{"formula": "InGa2AsNSb", "sg": "P1", "xc": "HSE06", "computed VBM–CBM gap [eV]": 0.00}